Compound, Symmetry, System, Method, Share of the equilibrium shape on its main form of face [%], Flatness of the equilibrium shape, Elongation of the equilibrium shape, Sphericity of the equilibrium shape, Share of the equilibrium shape on {0001} [%]
InNb6O5(BO3)2, P-3m1, face: (0 0 1), DFT (r2SCAN), 92, 21.93, 1, 0.28, 92